{"compound": "AlBN2", "space_group": "Pm", "system": "+3.6% biaxial strain in the (100) plane, other dimensions held", "method": "HSE06 hybrid DFT", "theoretical minimum vertical band gap [eV]": 4.470}